{"compound": "hydroxylated m-HfO₂(1̄11) with terminal and bridging OH coverages of 2.3 and 2.3 nm⁻²", "system": "F atom (bonded to C; F-C 1.31 Å) of intact adsorbed hexafluorobutadiene, at a coverage of 0.76/nm²", "method": "HSE06 ΔSCF on r2SCAN+rVV10 geometries", "remark": "not checked against measurements; a bond of the surface opens", "F 1s CLS (ref. F bonded to C in C₄F₆ gas, heavy-neighbour distance 1.31 Å) [eV]": -1.49}
{"compound": "amorphous Al2O3 with 7.2 OH per nm²", "system": "F atom (in a molecule with no bond to the surface; bonded to C; one of 3 alike) of intact adsorbed CF3COOH, coverage 0.90 per nm²", "method": "PBEsol ΔSCF on r2SCAN+rVV10 geometries", "remark": "not checked against measurements; one small patch, and a learned potential made the glass; the surface is metastable, as it has a lower form; at best metastable, as a reacted form is lower", "F 1s binding energy shift relative to F bonded to C in gas-phase CF₃COOH [eV]": -1.07}
{"compound": "CH₃-functionalized α-cristobalite SiO₂(101) with 4.9 Si–CH₃ sites/nm²", "system": "F atom (in C4F6; bonded to C; F-C 1.31 Å; one of 3 alike) of reacted hexafluorobutadiene (turned into C5H3F6 (with CH3 from the slab, on Si)), at a coverage of 0.61/nm²", "method": "PBEsol ΔSCF on r2SCAN+rVV10 geometries", "remark": "not checked against measurements; other products may be lower", "F 1s CLS (ref. F bonded to C in C₄F₆ gas, heavy-neighbour distance 1.31 Å) [eV]": -1.47}
{"compound": "(2×1)-reconstructed Si(100) surface with each dimer atom capped by one H", "system": "F atom (in F4S, which has no bond to the surface; bonded to S; F-S 1.68 Å; one of 2 alike) of reacted SF6 (split into F4S (with no bond to the surface) and 2 × F (on Si)), at a coverage of 0.85/nm²", "method": "PBEsol ΔSCF on r2SCAN+rVV10 geometries", "remark": "not checked against measurements; other products may be lower; less sure, as electrons probably drifted into a level that the hole pulls down", "F 1s binding energy shift relative to F bonded to S in gas-phase SF₆ [eV]": -4.32}